Formula & Case & Theory & Remark & -2/-3 CTL relative to the Si0.25Ge0.75 VBM [eV] \\
\hline
Si vacancy near the SiO2/relaxed Si0.25Ge0.75(001) interface & 2.4 Å into the Si0.25Ge0.75 from interface 1, at a site bonded to 2 Ge + 2 Si & HISS & one site in one model; one charge is only metastable; the defect moves or rebonds away from this site; includes a wider rearrangement of the stack; its rebonding leaves an atom further out short of a bond; not converged with the cell's size; the same calculation in HSE06 missed its lab check & 1.22 \\